First-principles data

| formula | symmetry | method | mixing energy relative to HgTe and HgS in the F$\bar{4}$3m structure [meV per atom] |
|---|---|---|---|
| Hg$_{2}$TeS | No. 115 | Stillinger-Weber (force field) | 22.96 |